Computed values

## orthorhombic Pb3MgSe2Te2 [Cmmm, orthorhombic]
PBEsol results
photon energy at which the absorption coefficient reaches 10 μm⁻¹: 1.496 eV
optical reflectance for 589 nm light: 58.32 %
589 nm refractive index: 6.043
optical extinction coefficient at a wavelength of 589 nm: 2.898
193 nm refractive index: 1.380
optical extinction coefficient at a wavelength of 193 nm: 1.969

## rhombohedral ordered SnS1.5Se0.25Te0.25 [R3m, rhombohedral], sheared by +3.6% between the [11-20] and [0001] axes
HSE06 results
computed minimum direct energy gap: 0.968 eV
E(ε) − E(0): 2.589 meV atom⁻¹
shear stress component: 0.908 GPa